Computed values

An O atom (bonded to 3 In; 2.65 Å from the defect) at an O vacancy (charge 0; the missing O was bonded to 2 In and 1 Ga; nearest metals In at 1.5 Å, Ga at 1.7 Å, In at 2.5 Å, Zn at 3.2 Å and In at 3.5 Å) in low-density amorphous InGaZnO$_4$ (5.53 g/cm³) was studied in r2SCAN meta-GGA (remark: such values missed their lab check; a learned potential made the glass), where its quadrupole coupling C_Q of ¹⁷O equals 5.62 MHz and its field-gradient asymmetry η equals 0.48.